Crystal	Symmetry	Case	Theory	Result
Pb₆CdS₇	I4/mmm	-1% biaxial strain in the (001) plane	HSE06	calculated VBM–CBM gap 1.18 eV
In3GaAs2Sb2	Amm2	+2% biaxial strain in the (010) plane	PET-OMat-S (machine-learned potential)	mean atomic volume 32.3 Å3/atom